First-principles data

Sr₂Ag₂AsPO₈ (Amm2) (+2% uniaxial strain along [010], other dimensions held) was studied in PBEsol, where its energy relative to the unstrained structure equals 2.330 meV per atom and its axial stress under uniaxial loading (tensile positive) equals 2.541 GPa.
Within PBEsol, Cd3Mg2Se5 (R3m) (+1.2% shear strain between [1-100] and [11-20]) is found to have an energy relative to the unstrained structure of 0.218 meV per atom and a shearing stress of 0.212 GPa.
Within PET-MAD-S 1.6 (machine-learned potential), Cs₅H₃F₂ (C2/m) (-2.4% biaxial strain in the (001) plane) is found to have an energy relative to the unstrained structure of 3.027 meV per atom and a mean biaxial stress (tension positive) of -0.690 GPa.
Within PET-OMAD-S (machine-learned potential), Cu₂HgSiSeTe₃ (Cm) (-1.2% uniaxial strain along [100]) is found to have an energy relative to the unstrained structure of 0.571 meV per atom and an axial stress under uniaxial loading (tensile positive) of -0.581 GPa.
Within PET-OMat-S (machine-learned potential), Sn₆SiC (P3m1) (+1.5% biaxial strain in the (0001) plane) is found to have an energy relative to the unstrained structure of 3.116 meV per atom and a mean biaxial stress (tension positive) of 1.135 GPa.
cobalt diarsenide (P2₁/c) (-1% uniaxial strain along [010]) was studied in PET-OMat-S (machine-learned potential), where its energy relative to the unstrained structure equals 1.340 meV per atom and its axial stress under uniaxial loading (tensile positive) equals -2.647 GPa.
Within SCAN+rVV10, FrInO₂ (I4̄2d) (+1% uniaxial strain along [100]) is found to have an energy relative to the unstrained structure of 0.440 meV per atom and an axial stress under uniaxial loading (tensile positive) of 0.767 GPa.
Within SevenNet-0 (machine-learned potential), WInO₄ (P2₁/c) (-1.2% uniaxial strain along [100]) is found to have an energy relative to the unstrained structure of 0.448 meV per atom and an axial stress under uniaxial loading (tensile positive) of -0.677 GPa.
Mn₂NiPt₉ (P3̄m1) (+2.4% biaxial strain in the (0001) plane, other dimensions held) was studied in HSE06 (remark: doubtful), where its energy relative to the unstrained structure equals 23.91 meV per atom and its mean biaxial stress (tension positive) equals 10.05 GPa.
ordered Zr₀.₅Ti₀.₅PtSi (P4̄m2) (-3% biaxial strain in the (001) plane) was studied in PET-OMAD-S (machine-learned potential), where its energy relative to the unstrained structure equals 22.75 meV per atom and its mean biaxial stress (tension positive) equals -7.104 GPa.
Within GFN1-xTB (tight binding), B2NP (Pmn21) (-2.25% uniaxial strain along [010], other dimensions held) is found to have an energy relative to the unstrained structure of 8.000 meV per atom and an axial stress under uniaxial loading (tensile positive) of -13.16 GPa.
Within MS-PBEl, ordered Si₀.₅Sn₀.₅ (P6₃mc) (-1% biaxial strain in the (0001) plane) is found to have an energy relative to the unstrained structure of 2.910 meV per atom and a mean biaxial stress (tension positive) of -1.546 GPa.
Within PET-OMat-S (machine-learned potential), MgMnC₂O₆ (R3̄) (-1% biaxial strain in the (10-10) plane) is found to have an energy relative to the unstrained structure of 1.164 meV per atom and a mean biaxial stress (tension positive) of -1.849 GPa.
Within r2SCAN+D3(BJ), 2H beta-gallium selenide (+1.5% uniaxial strain along [1-100]) is found to have an energy relative to the unstrained structure of 1.620 meV per atom and an axial stress under uniaxial loading (tensile positive) of 1.395 GPa.
Within GFN1-xTB (tight binding), Co₃NiSi₈ (Pm3̄m) (+4.5% biaxial strain in the (110) plane) is found to have an energy relative to the unstrained structure of 24.33 meV per atom and a mean biaxial stress (tension positive) of 5.987 GPa.
Within HSE06+D3(BJ), Hf₂SnPtSe₈ (P2/m) (-2.4% uniaxial strain along [100]) is found to have an energy relative to the unstrained structure of 3.510 meV per atom and an axial stress under uniaxial loading (tensile positive) of -2.084 GPa.